formula  case  functional  remark  isotropic ⁶⁹Ga hyperfine coupling a [MHz]  axial ⁶⁹Ga hyperfine coupling b (A∥ = a + 2b) [MHz]
hexagonal gallium nitride  Fe_Ga-Sn_Ga associate, charge 0, spin 2, about Cs symmetry, nucleus: Ga with 4 N at 1.91 to 1.98 Å, 3.27 Å from the atom with the most spin, mean of 2 alike  DFT-HSE06  the isotropic part lacks core polarization  7.32  0.62